Simulation summary

We ran r2SCAN on orthorhombic bismuth niobium oxide (Bi₂₄Nb₂O₄₁) (P222) and found that its largest e33 over all crystal orientations is 0.49 C m⁻², its maximum longitudinal piezoelectric strain coefficient is 11.3 pC/N, its maximum longitudinal piezoelectric voltage coefficient is 23.1 mV m/N, its largest shear component of the piezoelectric tensor dij is 60.8 pC/N, its hydrostatic piezoelectric strain constant is 0.0 pC/N and its maximum electromechanical coupling coefficient k_t² is 0.6 %.